compound  space group  method  remark  formation energy per atom [eV per atom]
NaBiSeTe  R3m  mBEEF  -  -0.7
BaPbHf2O6  Imm2  MS-B86bl  -  -2.9
AgHg2TlTe4  I-42m  PBEsol  -  -0.1
Ta2Ti2Ir3Rh  Fmmm  AM05  doubtful: it includes the strain energy of another functional's geometry  -0.6
BeZn3Se2STe  Cm  HSE06  -  -0.8
ZnHfBi  P4/nmm  vdW-DF2  -  -0.1
SrAgTeCl  P4/nmm  MS2  doubtful: it includes the strain energy of another functional's geometry  -1.5
ScGe2NbO8  I-4m2  r2SCAN  -  -2.5
ZrSn2O6  P-31m  OFR2  -  -2.3
Y2Au2Al  Cmmm  PET-MAD-S 1.6 (machine-learned potential)  -  -0.8
CsHg2GaSe4  I222  HSE06  -  -0.7
Cd4Cl3FAt4  I-42m  LDA  -  -0.8
TiMo2Se6  P3m1  HSE06+D3(BJ)  -  -0.9
Pd6Cu2AuZn3  Cmmm  AM05  doubtful: it includes the strain energy of another functional's geometry  -0.4
MoTeS4  P2/m  r2SCAN+rVV10  -  -0.4
ordered Hf0.5Zr1.5Ni  P4mm  mBEEF  -  -0.3
ordered NbAs0.5P0.5  Pc  PBEsol  -  -0.9
SrPt6B2  P6/mmm  SevenNet-0 (machine-learned potential)  -  -0.5
Ba3Zn2Sb4  C2/m  r2SCAN+SOC  -  -0.9
K5H4F  C2/m  LDA  doubtful: it includes the strain energy of another functional's geometry  -0.9
BaAuAs  P-6m2  RPA@r2SCAN  -  -1.0
ZrTaGa  P4/nmm  r2SCAN+rVV10  doubtful: it includes the strain energy of another functional's geometry  -0.5
Mo2IrNi  Pmmm  PBEsol  -  -0.2
MgBe2ZnSe2S2  P2  PBEsol  -  -0.9
Ca2MnNi2  C2/m  r2SCAN  -  -0.1
TaNbMo  Imma  r2SCAN  -  0.0
CuPtF6  R-3  rVV10  doubtful: it includes the strain energy of another functional's geometry  -1.5
KGeSb  P6_3mc  PBEsol  -  -0.3
Mo2PtNi  Pmmm  vdW-DF  -  -0.1
CaCuAl  P-62m  mBEEF  -  -0.2
Hg4Be3Se2Te5  R3m  PET-OMat-S (machine-learned potential)  -  -0.2
Y6ZnAg  I4/mmm  LDA  -  -0.1